Calculated properties

Within LAK ΔSCF on r2SCAN geometries, a Zn atom (neighbours O at 1.87, 1.92 and 2.01 Å; H at 1.65 Å; nearest metal Zn at 2.87 Å; 1.65 Å from the defect) at an O vacancy holding two H (charge 0; as two H on metals; the missing O was bonded to 2 In, 1 Ga and 1 Zn; nearest metals Ga at 1.7 Å, Zn at 2.0 Å, In at 2.2 Å, In at 2.6 Å and Zn at 3.3 Å) in a-InGaZnO4 obtained at a quenching rate of 3 K ps⁻¹ (remark: not checked against measurements; a learned potential made the glass) is found to have a Zn 2p core-level binding energy shift relative to the Zn average in the defect-free film of 0.13 eV.